| compound | case | functional | hole conductivity effective mass (directional harmonic mean) [m_0] |
|---|---|---|---|
| alpha-Al4SiC4 | P = 4.5 GPa | GLLB-SC | 0.850 |